First-principles data

1. tetragonal hafnium oxide, (100) slab, thickness t = 9.0 Å: r2SCAN+D3(BJ)-ATM surface energy 1.9 J/m²
2. MgSnO2 (P21/m, No. 11), (010) slab, thickness t = 5.3 Å: LDA (remark: doubtful: it includes the strain energy of another functional's geometry) surface energy 1.0 J/m²